Computed values

compound & space group & method & B_0 [GPa] \\
\hline
ScCr6Si6 & P6/mmm & r2SCAN & 205 \\
NbNi₄P₄Zr₄ & #87 & r2SCAN & 187 \\